Q: What does HSE06+SOC give for hole-type charge carriers in ULMOF-2 (Li2BPDC) (remark: The holes are so heavy that they may hop rather than move in bands, which the calculation assumes)?
A: The Seebeck coefficient at 600 K and a carrier concentration of 1e+18 cm⁻³ is 748 μV/K, the Seebeck coefficient at 600 K and a carrier concentration of 1e+19 cm⁻³ is 550 μV/K, the Seebeck coefficient at 600 K and a carrier concentration of 1e+20 cm⁻³ is 351 μV/K and the Seebeck coefficient at 600 K and a carrier concentration of 1e+21 cm⁻³ is 148 μV/K.